{"compound": "Ge2BiSbTe5", "space_group": "Cm", "system": "(010) slab, thickness t = 12.1 Å", "method": "r²SCAN", "electron affinity [eV]": 4.04}
{"compound": "ordered GeAs0.5P0.5", "space_group": "Cm", "system": "freestanding sheet, 2-layer slab", "method": "r²SCAN+D3(BJ)", "theoretical E_g (direct) [eV]": 1.245}